Simulation summary

| Compound | Method | Remark | Hole barrier [eV] |
|---|---|---|---|
| Be/Al₂O₃ | r2SCAN with HSE06 band edges | a learned potential made the glass; doubtful | 4.74 |